## Mo (Im-3m), decohesion at a (100) layer of germanium atoms substituting for molybdenum, 2.52 Ge atoms/nm² (1 per 4 primitive surface cells), charge-neutral supercell, cleaved between atomic layers 1.58 Å apart
DFT (r2SCAN) results
remark: r2SCAN probably overstates the clean faces' magnetism
cohesive stress at a rigid separation of 0.25 Å: 28.9 GPa
cohesive stress at a rigid separation of 0.45 Å: 37.5 GPa
cohesive stress at a rigid separation of 0.61 Å: 39.1 GPa
cohesive stress at a rigid separation of 0.65 Å: 39.0 GPa
cohesive stress at a rigid separation of 0.9 Å: 35.8 GPa
cohesive stress at a rigid separation of 1.4 Å: 24.7 GPa

## Ru (P6_3/mmc), decohesion at a (0001) layer of tantalum atoms substituting for ruthenium, 3.95 Ta atoms/nm² (1 per 4 primitive surface cells), charge-neutral supercell, cleaved between atomic layers 2.13 Å apart
DFT (r2SCAN) results
cohesive stress at a rigid separation of 0.25 Å: 31.4 GPa
cohesive stress at a rigid separation of 0.45 Å: 38.4 GPa
cohesive stress at a rigid separation of 0.55 Å: 39.1 GPa
cohesive stress at a rigid separation of 0.65 Å: 38.6 GPa
cohesive stress at a rigid separation of 0.9 Å: 34.3 GPa
cohesive stress at a rigid separation of 1.4 Å: 22.0 GPa

## Ir (Fm-3m), cleavage through a sheet of Pd on Ir sites in the (111) plane, 3.91 Pd per nm² or 1 per 4 primitive cells of the plane, neutral cell, cut between atomic planes 2.22 Å apart
DFT (r2SCAN) results
cohesive stress at a rigid separation of 0.25 Å: 33.8 GPa
cohesive stress at a rigid separation of 0.45 Å: 39.0 GPa
cohesive stress at a rigid separation of 0.65 Å: 35.9 GPa
cohesive stress at a rigid separation of 0.9 Å: 28.4 GPa
cohesive stress at a rigid separation of 1.4 Å: 14.5 GPa
cohesive stress at a rigid separation of 2.2 Å: 4.25 GPa

## Cu (Fm-3m), cleavage through a sheet of Li on Cu sites in the (100) plane, 3.92 Li per nm² or 1 per 4 primitive cells of the plane, neutral cell, cut between atomic planes 1.79 Å apart
DFT (r2SCAN) results
cohesive stress at a rigid separation of 2.2 Å: 4.55 GPa